Calculated properties

- amorphous SiO₂ surface bearing 4.1 OH per square nanometer, etch step (*O)3SiF + PF5(g) → (*O)2SiF2 + *OPF4 (PF5 breaking the Si-O back bond), attack on the 1.61 Å bond of the Si with pre-reaction bonds to F (1.56 Å) and O (1.61, 1.62, 1.63 Å), in a cell of 1.45 nm²: HSE06-D3(BJ)//r2SCAN+rVV10 (remark: r2SCAN+rVV10 missed its lab check on barriers; one patch of a glass that a learned potential made; one site of one small amorphous model; the surface is metastable, as it has a lower form) activation energy from the adsorbed state 1.39 eV, transition state energy ETS referenced to the free reactants 0.69 eV, activation energy of the reverse reaction 0.78 eV, overall Ea (max. rise from any state to a later state) 1.39 eV
- hydrogen-terminated silicon (111) with one Si-H bond per top-layer atom, etch step (*Si)Si(OH)3 + H2O(g) + H2O(g) → *SiH + H2O(g) + Si(OH)4(g) (H2O breaking the last Si-Si back bond, with a second H2O as the proton's relay; once the site has reacted with 2 H2O), supercell cross-section 1.15 nm²: RPBE//r2SCAN+rVV10 (remark: r2SCAN+rVV10 missed its lab check on barriers) activation barrier (from an intermediate) 1.50 eV, transition state energy ETS referenced to the free reactants 0.82 eV